DFT-HSE06 predicts that O interstitial in amorphous In-Ga-Zn-O (In:Ga:Zn = 10:1:1) (site hosting a peroxo group at defect charge 0, each O bound to two In (2.18, 2.26 Å for one and 2.16, 2.22 Å for the other), Fermi level at the bottom of the conduction band, with respect to 1/2 O₂) (remark: a learned potential made the glass; not checked against measurements, and a related check on crystals missed; a single hole may be bound too weakly; one site in one model) has an energy required to form the defect in charge state -1 of 0.93 eV.

rev-vdW-DF2 gives CH3C(O)2CHC(CH3)O adsorbed on Rh(211) (remark: this method missed its lab check) a formation energy E_f with respect to gaseous CH₄, H₂O and H₂ of 4.52 eV.